DFT results

Compound	Space group	Case	Method	Remark	Density of states within about 0.4 eV of the Fermi level [states/eV per atom]
Pt3CaB	P-31m	-	GGA-PBEsol	-	0.299
Nb2Hf2Se3STe4	P1	-	LDA	doubtful: the average over energy may be far from the value at the Fermi level itself, and can even change the other way	0.509
RhV5Si2	P-4m2	ruthenium-on-rhodium substitution (Ru_{Rh}), 1 in 4	GGA-PBEsol	-	0.651
CuY2Se	P2_1/m	neutral vacant selenium site (Va_{Se}), 32-atom cell	AM05	-	0.750